DFT results

At the r2SCAN+rVV10 with HSE06 band edges level, monoclinic Lu2WO6(001)/γ-Sr2GeSe4(010) shows an Ev(Lu2WO6) - Ev(Sr2GeSe4) of -2.16 eV and an Ec(Lu2WO6) - Ec(Sr2GeSe4) of -0.0557 eV.
According to r2SCAN+rVV10 with HSE06 band edges, hexagonal Si3N4(10-10)/rhombohedral Bi2GeTe4(0001) has an Ev(Si3N4) - Ev(Bi2GeTe4) of -1.56 eV and an Ec(Si3N4) - Ec(Bi2GeTe4) of 3.89 eV.
At the r2SCAN+rVV10 with HSE06 band edges level, triclinic In4Sn3O12(001)/tetragonal CuBSe2(101) shows an Ev(In4Sn3O12) - Ev(CuBSe2) of -2.68 eV and an Ec(In4Sn3O12) - Ec(CuBSe2) of -2.25 eV.
At the r2SCAN+rVV10 with HSE06 band edges level, I-43m Ca4Al6O13(100) on Pm-3m SrTiO3(100) shows an Ev(Ca4Al6O13) - Ev(SrTiO3) of -0.923 eV and an Ec(Ca4Al6O13) - Ec(SrTiO3) of 1.34 eV.
At the r2SCAN+rVV10 with HSE06 band edges level, SiC(110) (F-43m)/tetragonal Ca4As2O(001) shows an Ev(SiC) - Ev(Ca4As2O) of -0.405 eV and an Ec(SiC) - Ec(Ca4As2O) of -0.0406 eV.
At the r2SCAN+rVV10 with HSE06 band edges level, C2/m MgV2O6(001) on Fm-3m ThO2(110) shows an Ev(MgV2O6) - Ev(ThO2) of -0.107 eV and an Ec(MgV2O6) - Ec(ThO2) of -2.16 eV.
At the r2SCAN+rVV10 with HSE06 band edges level, tetragonal AlInAs2(100) [zincblende (110)]/cubic AlSb(100) shows an Ev(AlInAs2) - Ev(AlSb) of -0.597 eV and an Ec(AlInAs2) - Ec(AlSb) of -0.753 eV.
At the r2SCAN+rVV10 with HSE06 band edges level, Fm-3m SrO(100) on P-4m2 Si3Ge(110) [diamond structure (100)] shows an Ev(SrO) - Ev(Si3Ge) of -2.65 eV and an Ec(SrO) - Ec(Si3Ge) of 1.30 eV.
According to r2SCAN+rVV10 with HSE06 band edges, SiO2(001) (P43212)/tetragonal SnO2(110) has an Ev(SiO2) - Ev(SnO2) of -0.622 eV and an Ec(SiO2) - Ec(SnO2) of 4.12 eV.
According to r2SCAN+rVV10 with HSE06 band edges, tetragonal PbTiO3(100)/tetragonal CdZnTe2(001) [zincblende (100)] has an Ev(PbTiO3) - Ev(CdZnTe2) of -1.98 eV and an Ec(PbTiO3) - Ec(CdZnTe2) of -0.648 eV.
According to r2SCAN+rVV10 with HSE06 band edges, chalcopyrite CaGeN2(110)/TiO2(100) (P42/mnm) has an Ev(CaGeN2) - Ev(TiO2) of 1.96 eV and an Ec(CaGeN2) - Ec(TiO2) of 2.60 eV.
According to r2SCAN+rVV10 with HSE06 band edges, cubic AgBr(100)/cubic PbS(100), fit 2 has an Ev(AgBr) - Ev(PbS) of -0.745 eV and an Ec(AgBr) - Ec(PbS) of 0.755 eV.
According to r2SCAN+rVV10 with HSE06 band edges, monoclinic Al2O3(100)/cubic SrO(100) has an Ev(Al2O3) - Ev(SrO) of -0.905 eV and an Ec(Al2O3) - Ec(SrO) of 0.958 eV.
At the r2SCAN+rVV10 with HSE06 band edges level, Pm-3m RbHgF3(100) on Fm-3m MgS(100) shows an Ev(RbHgF3) - Ev(MgS) of -1.14 eV and an Ec(RbHgF3) - Ec(MgS) of -2.75 eV.
According to r2SCAN+rVV10 with HSE06 band edges, tetragonal AlGaAs2(100) [zincblende (110)]/orthorhombic Ca2SnO4(101) has an Ev(AlGaAs2) - Ev(Ca2SnO4) of 2.81 eV and an Ec(AlGaAs2) - Ec(Ca2SnO4) of 0.0903 eV.
At the r2SCAN+rVV10 with HSE06 band edges level, orthorhombic YF3(010)/cubic SnTe(110) shows an Ev(YF3) - Ev(SnTe) of -6.21 eV and an Ec(YF3) - Ec(SnTe) of 3.85 eV.
According to r2SCAN+rVV10 with HSE06 band edges, trigonal SnSe2(0001)/orthorhombic Ag2SeO4(001) has an Ev(SnSe2) - Ev(Ag2SeO4) of -0.0280 eV and an Ec(SnSe2) - Ec(Ag2SeO4) of -0.794 eV.
At the r2SCAN+rVV10 with HSE06 band edges level, tetragonal BaMoO4(112)/cubic FeS2(100), fit 2 shows an Ev(BaMoO4) - Ev(FeS2) of -2.36 eV and an Ec(BaMoO4) - Ec(FeS2) of 0.926 eV.
According to r2SCAN+rVV10 with HSE06 band edges, I41/amd ZrSiO4(100) on I41/amd HfSiO4(100) has an Ev(ZrSiO4) - Ev(HfSiO4) of -0.126 eV and an Ec(ZrSiO4) - Ec(HfSiO4) of -0.926 eV.
According to r2SCAN+rVV10 with HSE06 band edges, monoclinic V2Se9(110)/orthorhombic AlInN2(100) [wurtzite (11-20)] has an Ev(V2Se9) - Ev(AlInN2) of 0.800 eV and an Ec(V2Se9) - Ec(AlInN2) of -0.181 eV.
According to r2SCAN+rVV10 with HSE06 band edges, cubic BAs(100)/orthorhombic CaBr2(100) has an Ev(BAs) - Ev(CaBr2) of 2.91 eV and an Ec(BAs) - Ec(CaBr2) of -1.22 eV.
At the r2SCAN+rVV10 with HSE06 band edges level, cubic ScNiSb(110)/rock-salt MgO(100) shows an Ev(ScNiSb) - Ev(MgO) of 4.08 eV and an Ec(ScNiSb) - Ec(MgO) of -2.26 eV.
At the r2SCAN+rVV10 with HSE06 band edges level, R-3 NaBiO3(0001) on Pmc21 InGaN2(010) [wurtzite (10-10)] shows an Ev(NaBiO3) - Ev(InGaN2) of -2.28 eV and an Ec(NaBiO3) - Ec(InGaN2) of -1.24 eV.
At the r2SCAN+rVV10 with HSE06 band edges level, rhombohedral BiFeO3(11-20)/cubic K2Se(110) shows an Ev(BiFeO3) - Ev(K2Se) of -0.560 eV and an Ec(BiFeO3) - Ec(K2Se) of -0.141 eV.